Calculated properties

AlN in the flat-layer P6_3/mmc-type hexagonal structure (planarity imposed), with Zn on 8.33% and Ti on 8.33% of cation sites, epitaxial constraint: wurtzite-phase (0001), biaxial strain 0%, single quasirandom configuration, Al40Zn4Ti4N48 by r²SCAN+rVV10 => effective coordination of Al atoms 3.5, mean interatomic distance from Al to its bonded neighbors 1.829 Å, effective coordination of Zn atoms 3.4, mean interatomic distance from Zn to its bonded neighbors 1.918 Å, effective coordination of Ti atoms 4.0, mean interatomic distance from Ti to its bonded neighbors 1.893 Å
a-SiOCN (11 at.% H, Si40O40N18C10H14 supercell), reaction Si-O + HBr → Si-Br + H-O of one molecule with one Si-O bond, product of attack on Si with 4 O ligands, at one bond of length 1.63 Å selected for a low TS, leaving O attached to 2 Si at 156° relative to the bond by r²SCAN+rVV10 (remark: the glass is a bond-switching model) => d(Si–O) between the attacked and leaving atoms 2.39 Å, Si(attacked)–Br(molecule) distance 2.26 Å, r(Br_mol···H_transferred) 3.56 Å, distance between the leaving-group oxygen and the transferring hydrogen 0.98 Å
WCl5 over fluorinated rutile SnO2(110) bearing F at 4.7 nm⁻² in terminal and 4.7 nm⁻² in bridging sites, not dissociated, surface concentration 0.78E14 cm-2 by r²SCAN+rVV10 (remark: not checked against measurements; a self-trapped state could be lower; the gap nearly closes, so it's sensitive to the cell and method; depends on the slab's thickness) => E_slab+ads − E_slab − E_ads,free -1.39 eV
the gas-phase dissociative electron attachment e⁻ + CrOF4 → CrOF3 + F⁻ by CCSD(T)//ωB97X-D3(BJ) (remark: not checked against measurements; some of this molecule's thresholds have a large triples correction) => thermochemical threshold at 0 K -1.49 eV
zincblende GeSi, C–H defect pair (C_Si–H_i), ordered alloy, total magnetic moment 0 μB for q = +1 and 1 μB for q = 0 by DD-r²SCAN (remark: the same atoms are lower as another defect; such barriers missed their lab check, and real ones can be far lower) => classical thermal barrier for hole capture from the 1D configuration-coordinate model, starting charge state 0 0.00 eV, hole capture barrier from Marcus theory (initial charge state 0) 0.00 eV
B1 MgO, Re substitutional on Mg (Re_Mg), spin state with total moment 3 μB for defect charge +2 and 2 μB for defect charge +1 by r2SCAN meta-GGA (remark: such values missed their lab check) => reorganization energy in charge state +2, from the optimized geometry of charge state +1 1.18 eV, Huang–Rhys factor on the q = +2 potential energy surface, starting from the q = +1 structure 15, effective phonon energy ħΩ in charge state +2, along the +2/+1 configuration coordinate 78 meV, reorganization energy in charge state +1, from the optimized geometry of charge state +2 1.17 eV, Huang–Rhys factor on the q = +1 potential energy surface, starting from the q = +2 structure 15, effective phonon energy ħΩ in charge state +1, along the +2/+1 configuration coordinate 76 meV
trigonal N4Si3 (space group P31c, #159), α-Si3N4 structure type, shear on the (0001) plane along [11-20], all other stress components relaxed by DFT (PBEsol) (remark: not checked against measurements; the indices depend on the axes' setting, which may be turned 180° about c from the usual one) => engineering shear strain at peak shear stress 36.1 %
amorphous 3:1:2 indium-gallium-zinc oxide, Ga atom (bonded to 4 O; 3.41 Å from the defect) at an O vacancy holding two H (charge +2; as one H on metal and a hydroxyl; the missing O was bonded to 1 In and 2 Zn; nearest metals Zn at 1.9 Å, Zn at 2.0 Å, In at 2.1 Å, In at 3.3 Å and Ga at 3.4 Å) by LAK on r²SCAN geometries (remark: such values missed their lab check; a learned potential made the glass) => C_Q(⁷¹Ga) 21.2 MHz
LaF3 surface with (0001) orientation, ligand transfer F* + HI → I* + HF, which hands I to a top La atom (originally bonded to 9 F), simulation cell with a 1.33 nm² cross-section parallel to the surface by r²SCAN+rVV10 (remark: other bonds change too; the saddle may be that of another motion) => Bader charge of the reacting La at the TS 2.35 e, Bader charge of the reacting F at the TS -0.77 e, Bader charge of the reacting H at the TS 0.57 e, Bader charge of the reacting I at the TS -0.59 e
P substituting for Si near the interface between Si2N2O and Si(001), z = 3.5 Å into Si, with z = 0 at interface 1 by HISS (remark: one site in one model; one charge is only metastable; includes a wider rearrangement of the stack; an unsure charge correction; the same calculation in HSE06 missed its lab check) => Et − Ev (+1/0), Si 2.04 eV
tetragonal O3SrTi, Hg substitutional on Ti (Hg_Ti), net magnetization 0 μB (q = 0), 1 μB (q = -1), metastable geometry for q = 0 by r2SCAN meta-GGA (remark: one charge is never the lowest (negative U); depends on the cell's size; may include a distortion of the host itself; such barriers missed their lab check, and real ones can be far lower) => classical barrier to electron trapping by the defect in charge state 0, from configuration-coordinate curves 0.12 eV, Marcus barrier for conduction-band electron capture by the 0 charge state 0.21 eV, classical thermal barrier for hole capture from the 1D configuration-coordinate model, starting charge state -1 0.02 eV, hole capture barrier from Marcus theory (initial charge state -1) 0.03 eV
amorphous-phase HfSiO4, reaction Hf-O + CH3OH → Hf-OCH3 + H-O of one molecule with one Hf-O bond, one site picked for a low-lying product, d(Hf–O) = 1.87 Å, ∠Hf–O–Hf = 149°, attacked Hf bound to 6 O, leaving O to 2 Hf by transition-state theory on r²SCAN+rVV10 (remark: not checked against measurements; a learned potential made the glass; other bonds change too; may be several orders of magnitude too high; the search is unsure in glasses with a metal; the attacked bond doesn't fully break; no tunnelling or back reaction) => log10 of the reaction rate constant k in s⁻¹ at 25 °C, starting from the molecular precursor state beside the bond 8.9, base-10 logarithm of the per-bond reaction rate in s⁻¹ under equilibrium with the gas phase (p = 1 bar, T = 25 °C) 5.2